First-principles data

ordered In₀.₇₅Ga₀.₂₅Te [P1̄] was studied in PET-OMat-S (machine-learned potential), where its softest optical mode frequency at q = 0 (negative if unstable) equals 48.97 1/cm. ordered SnS₀.₂₅Se₁.₇₅ [Pm] was studied in PET-OMAD-S+D3(BJ) (machine-learned potential), where its softest optical mode frequency at q = 0 (negative if unstable) equals 40.63 1/cm. Within PET-OMat-S (machine-learned potential), SrCdSnH2 [P3m1] is found to have a softest optical mode frequency at q = 0 (negative if unstable) of 38.25 1/cm. SrCaSbI [P4/mmm] was studied in PBE+D4, where its softest optical mode frequency at q = 0 (negative if unstable) equals 40.80 1/cm.